DFT results

* (101)-oriented α-cristobalite SiO₂ with a single-silanol surface concentration of 4.9 × 10¹⁴ cm⁻², surface O atom (bonded to H, and to Si of the adsorbate; accepting an H bond from O, donating an H bond to O; 0.8 Å above the adsorbate-free surface's top heavy atom) beside reacted SiCl2 (turned into Cl2HOSi (with OH from the slab, on Si)), adsorbed at an areal density of 0.61/nm²: r2SCAN ΔSCF on r2SCAN+rVV10 geometries (remark: its lab check passed, but had no case like this; other products may be lower) O 1s XPS peak position on a binding-energy scale zeroed at the adsorbate-free surface's vacuum level and calibrated with one measured line 538.23 eV, O 1s CLS relative to the substrate component 0.26 eV, ΔBE_initial(O 1s) vs. substrate peak 0.19 eV, relaxation contribution to the O 1s chemical shift with respect to the substrate peak 0.07 eV
* bare non-crystalline Al₂O₃, surface O atom (bonded to 2 Al; 1.2 Å below the surface's top heavy atom; one of 4 alike): r2SCAN ΔSCF on r2SCAN+rVV10 geometries (remark: one small patch, and a learned potential made the glass) vacuum-referenced O 1s core-level binding energy calibrated against one experimental peak 535.84 eV, O 1s CLS relative to the substrate component -1.03 eV, ΔBE_initial(O 1s) vs. substrate peak -1.14 eV, relaxation contribution to the O 1s chemical shift with respect to the substrate peak 0.11 eV
* hydroxylated monoclinic HfO2(001), with 7.6 bridging OH per nm², surface O atom (bonded to 2 Hf, and to Hf of the adsorbate; 0.1 Å below the adsorbate-free surface's top heavy atom) beside reacted Hf(NMe2)4 (turned into C8H25HfN4 (with H from the slab, on Hf and O)), coverage 0.95 per nm²: HSE06 ΔSCF on r2SCAN+rVV10 geometries (remark: its lab check passed, but had no case like this; other products may be lower) O 1s XPS peak position on a binding-energy scale zeroed at the adsorbate-free surface's vacuum level and calibrated with one measured line 535.10 eV, O 1s CLS relative to the substrate component -0.21 eV
* bare non-crystalline InGaZnO₄, surface O atom (bonded to Ga, Zn and In, and to Ru of the adsorbate; 2.0 Å below the adsorbate-free surface's top heavy atom) beside intact adsorbed RuO4, adsorbed at an areal density of 0.86/nm²: PBEsol ΔSCF on r2SCAN+rVV10 geometries (remark: its lab check passed, but had no case like this; one small patch, and a learned potential made the glass) O 1s XPS peak position on a binding-energy scale zeroed at the adsorbate-free surface's vacuum level and calibrated with one measured line 536.30 eV, O 1s CLS relative to the substrate component 0.22 eV